orthorhombic Cd$_2$GeAs$_4$ (space group Pnma, No. 62) | HSE06 with spin-orbit coupling | E$_g$,dir − E$_g$ (HSE06+SOC) 0.23 eV | decrease in the HSE06 bandgap on including SOC 0.00 eV
cubic HgIn$_2$S$_4$ (space group Fd$\bar{3}$m, No. 227) | HSE06 with spin-orbit coupling | E$_g$,dir − E$_g$ (HSE06+SOC) 0.24 eV | decrease in the HSE06 bandgap on including SOC 0.00 eV
triclinic KAg$_2$BiS$_3$ (space group P$\bar{1}$, No. 2) | HSE06 with spin-orbit coupling | E$_g$,dir − E$_g$ (HSE06+SOC) 0.06 eV | decrease in the HSE06 bandgap on including SOC 0.19 eV
rhombohedral La$_3$BiS$_6$ (space group R$\bar{3}$, No. 148) | HSE06 with spin-orbit coupling | E$_g$,dir − E$_g$ (HSE06+SOC) 0.16 eV | decrease in the HSE06 bandgap on including SOC 0.76 eV
tetragonal Bi$_3$O$_2$S$_3$ (space group I4/mmm, No. 139) | HSE06 with spin-orbit coupling | E$_g$,dir − E$_g$ (HSE06+SOC) 0.00 eV | decrease in the HSE06 bandgap on including SOC 0.46 eV
monoclinic Ba$_3$Al$_2$P$_4$ (space group C2/c, No. 15) | HSE06 with spin-orbit coupling | E$_g$,dir − E$_g$ (HSE06+SOC) 0.00 eV | decrease in the HSE06 bandgap on including SOC 0.01 eV
KNa2Sb (space group Fm-3m) | HSE06 with spin-orbit coupling | E$_g$,dir − E$_g$ (HSE06+SOC) 0.00 eV | decrease in the HSE06 bandgap on including SOC 0.19 eV
K3InAs2 (space group Ibam) | HSE06 with spin-orbit coupling | E$_g$,dir − E$_g$ (HSE06+SOC) 0.00 eV | decrease in the HSE06 bandgap on including SOC 0.06 eV
half-Heusler LiMgSb | HSE06 with spin-orbit coupling | E$_g$,dir − E$_g$ (HSE06+SOC) 0.86 eV | decrease in the HSE06 bandgap on including SOC 0.23 eV
orthorhombic K$_2$PtAs$_2$ (space group Cmcm, No. 63) | HSE06 with spin-orbit coupling | E$_g$,dir − E$_g$ (HSE06+SOC) 0.01 eV | decrease in the HSE06 bandgap on including SOC 0.01 eV
tetragonal Li$_2$BaSe$_2$ (space group I4/mmm, No. 139) | HSE06 with spin-orbit coupling | E$_g$,dir − E$_g$ (HSE06+SOC) 0.00 eV | decrease in the HSE06 bandgap on including SOC 0.07 eV
monoclinic Ca$_2$Ge$_3$O$_8$ (space group C2/m, No. 12) | HSE06 with spin-orbit coupling | E$_g$,dir − E$_g$ (HSE06+SOC) 0.32 eV | decrease in the HSE06 bandgap on including SOC 0.00 eV
SrZn2Sb2 (space group P-3m1) | HSE06 with spin-orbit coupling | E$_g$,dir − E$_g$ (HSE06+SOC) 0.01 eV | decrease in the HSE06 bandgap on including SOC 0.26 eV
BaGa2SiSe6 (space group P1) | HSE06 with spin-orbit coupling | E$_g$,dir − E$_g$ (HSE06+SOC) 0.14 eV | decrease in the HSE06 bandgap on including SOC 0.08 eV
Ba3Sn2 (space group P43212) | HSE06 with spin-orbit coupling | E$_g$,dir − E$_g$ (HSE06+SOC) 0.15 eV | decrease in the HSE06 bandgap on including SOC 0.05 eV
tetragonal Cu$_2$ZnSiTe$_4$ (space group I$\bar{4}$, No. 82) | HSE06 with spin-orbit coupling | E$_g$,dir − E$_g$ (HSE06+SOC) 0.19 eV | decrease in the HSE06 bandgap on including SOC 0.22 eV